Simulation summary

hybrid DFT (HSE06) gives Fe2NiZnP (space group P4/mmm) (remark: not the ground state) a net magnetic moment of 1.11 μB per atom.
BEEF-vdW predicts that Ti2Pd4Ni2B (space group I4/mmm) has a net magnetic moment of 0.31 μB per atom.
DFT (PBEsol) predicts that Mn2Au4Zn3 (space group C2/m) has a net magnetic moment of 0.87 μB per atom.
DFT (r2SCAN) predicts that Sr2LuRuO6 (space group P4/mmm) (remark: not the ground state) has a net magnetic moment of 0.27 μB per atom.
DFT (PBEsol) predicts that ErCoC (space group P42/mmc) (uniaxial strain ε = -0.8% along [100]) has a net magnetic moment of 1.05 μB per atom.
DFT (PBEsol) gives Fe2TlTe3 (space group Cmcm) (magnetic ordering: 90° spiral) a net magnetic moment of 0.00 μB per atom.
SCAN predicts that VNbFe4 (space group F-43m) (with the lattice vectors of VReFe4) (remark: doubtful: the cells may be in different spin or electronic states, so their differences needn't come from the stated change) has a net magnetic moment of 1.52 μB per atom.
mBJ gives nickel thiophosphate (NiPS3) (space group C2/m) a net magnetic moment of 0.00 μB per atom.
DFT (PBEsol) gives VHfS4 (space group I-4) (spins alternating (101) planes) a net magnetic moment of 0.00 μB per atom.
hybrid DFT (HSE06) gives GdNiO2 (space group P4/mmm) a net magnetic moment of 1.99 μB per atom.
WC gives HfCrRuAl (space group F-43m) (remark: doubtful: the k-mesh, or the interpolation on it, may be too coarse) a net magnetic moment of 0.75 μB per atom.
DFT (PBEsol) predicts that MgMnF6 (space group Fm-3m) (UUDD spin arrangement) has a net magnetic moment of 0.00 μB per atom.
DFT (r2SCAN) predicts that Ca2RhZnO6 (space group C2/m) (pressurized to 5 GPa) has a net magnetic moment of 0.30 μB per atom.
vdW-DF2 predicts that Mn2Fe3Pt3 (space group R-3m) (remark: not the ground state) has a net magnetic moment of 1.89 μB per atom.
MGGAC gives W6CoMn2Ni3 (space group P4mm) a net magnetic moment of 0.55 μB per atom.
DFT (PBEsol) predicts that rock-salt erbium phosphide (+2.4% (110) biaxial strain) (remark: not the ground state) has a net magnetic moment of 1.39 μB per atom.
hybrid DFT (HSE06) predicts that La3NdTe4Cl4 (space group Fmm2) has a net magnetic moment of 0.25 μB per atom.
DFT (PBEsol) gives PtNi8 (space group I4/mmm) (in the ferromagnetic phase) a net magnetic moment of 0.61 μB per atom.
DFT (PBEsol) gives InMn2Rh3 (space group P4/mmm) (uniaxial strain ε = +0.8% along [001]) a net magnetic moment of 1.38 μB per atom.
hybrid DFT (HSE06) gives IrCo5Ni (space group Cmmm) a net magnetic moment of 1.62 μB per atom.
DFT (PBEsol) gives Nb4W5Co (space group P4/mmm) a net magnetic moment of 0.13 μB per atom.
DFT (PBEsol) predicts that CaMn2P2 (space group I4/mmm) (spins alternating (110) planes) has a net magnetic moment of 0.00 μB per atom.
hybrid DFT (HSE06) predicts that Fe2Co (space group P-3m1) (-2.4% biaxial strain in the (0001) plane) has a net magnetic moment of 2.52 μB per atom.
hybrid DFT (HSE06) predicts that CoNiAg2 (space group P-6m2) has a net magnetic moment of 0.75 μB per atom.